LAK on r2SCAN geometries gives an O atom (bonded to 2 Ga and 1 Zn at 1.86 to 1.97 Å) in amorphous Ga-Zn oxide (Ga:Zn = 1:2) (defect-free, quenched sample 5) (remark: such values missed their lab check; a learned potential made the glass) a ¹⁷O quadrupolar coupling constant C_Q of 4.52 MHz. r2SCAN meta-GGA gives an O atom (bonded to 2 Ga and 1 Zn; to 3 Ga without the defect; 3.37 Å from the defect) at an O vacancy (charge +2; the missing O was bonded to 1 Ga and 2 Zn; nearest metals Zn at 2.5 Å, Zn at 2.5 Å, Ga at 2.8 Å, Ga at 3.1 Å and Ga at 3.4 Å) in amorphous ternary oxide containing gallium and zinc in a mole ratio of 1 to 1 (remark: such values missed their lab check; a learned potential made the glass; includes a lasting rearrangement of the glass) a ¹⁷O quadrupolar coupling constant C_Q of 4.65 MHz and an electric field gradient asymmetry parameter of 0.51. r2SCAN meta-GGA gives an O atom (bonded to 1 Ga and 3 Zn; 3.22 Å from the defect) at interstitial H (charge +1; as a hydroxyl; nearest metals Zn at 2.5 Å, Zn at 2.5 Å, Zn at 2.6 Å, Zn at 2.8 Å and Zn at 2.9 Å) in amorphous ternary oxide containing gallium and zinc in a mole ratio of 1 to 5 (remark: such values missed their lab check; a learned potential made the glass; includes a lasting rearrangement of the glass) a ¹⁷O quadrupolar coupling constant C_Q of 1.87 MHz and an electric field gradient asymmetry parameter of 0.87. r2SCAN with semicore states gives an O atom (bonded to 2 In and 2 Ga at 2.00 to 2.28 Å) in amorphous In-Ga-Zn oxide (In:Ga:Zn = 3:2:1) (defect-free, quenched sample 8) (remark: such values missed their lab check; a learned potential made the glass) a ¹⁷O quadrupolar coupling constant C_Q of -2.58 MHz. LAK on r2SCAN geometries predicts that an O atom (neighbours In at 2.10 Å (which has 5 O), In at 2.13 Å (5 O), In at 2.20 Å (5 O); 2.62 Å from the defect) at an O vacancy holding one H (charge +1; as H on metal; the missing O was bonded to 4 In; nearest metals In at 2.1 Å, In at 2.2 Å, In at 2.4 Å, In at 2.8 Å and Zn at 3.7 Å) in amorphous In-Zn oxide (In:Zn = 2:1) (remark: such values missed their lab check; a learned potential made the glass; the structure isn't a minimum in HSE06) has a ¹⁷O quadrupolar coupling constant C_Q of 4.08 MHz and an electric field gradient asymmetry parameter of 0.45. r2SCAN meta-GGA gives an O atom (bonded to 2 In and 1 Ga; 3.78 Å from the defect) at an O vacancy (charge 0; the missing O was bonded to 3 In and 1 Ga; nearest metals In at 1.7 Å, In at 2.0 Å, Ga at 2.4 Å, In at 2.7 Å and In at 3.6 Å) in amorphous ternary oxide containing indium and gallium in a mole ratio of 3 to 1 (remark: such values missed their lab check; a learned potential made the glass) a ¹⁷O quadrupolar coupling constant C_Q of 5.71 MHz and an electric field gradient asymmetry parameter of 0.55. r2SCAN meta-GGA gives an O atom (bonded to 2 Ga and 1 Zn; 2.79 Å from the defect) at interstitial H (charge +1; as a hydroxyl; nearest metals Zn at 2.4 Å, Ga at 2.5 Å, In at 2.7 Å, Zn at 2.8 Å and Zn at 2.9 Å) in amorphous In-Ga-Zn oxide (In:Ga:Zn = 1:2:1) (remark: such values missed their lab check; a learned potential made the glass) a ¹⁷O quadrupolar coupling constant C_Q of 4.34 MHz and an electric field gradient asymmetry parameter of 0.89. LAK on r2SCAN geometries predicts that an O atom (bonded to 4 In; to 4 In and 1 Zn without the defect; 3.78 Å from the defect) at an O vacancy holding two H (charge +2; as one H on metal and a hydroxyl; the missing O was bonded to 1 In and 2 Zn; nearest metals Zn at 1.9 Å, Zn at 2.0 Å, In at 2.1 Å, In at 3.3 Å and Ga at 3.4 Å) in amorphous In-Ga-Zn oxide (In:Ga:Zn = 3:1:2) (remark: such values missed their lab check; a learned potential made the glass) has a ¹⁷O quadrupolar coupling constant C_Q of -2.24 MHz.